First-principles data

According to r2SCAN+rVV10, a surface Si atom (bonded to 4 O, and to O of the adsorbate; 1.4 Å below the adsorbate-free surface's top heavy atom) beside intact adsorbed Ti(OMe)4 on amorphous SiO2 with 4.1 OH per nm² (coverage 0.69 per nm²) (remark: one small patch, and a learned potential made the glass; the surface is metastable, as it has a lower form) has a minimum bond distance r_min(Si–O) of 1.65 Å, a length of the longest silicon–oxygen bond of 1.93 Å and a Si–O bond length to the adsorbate of 1.71 Å.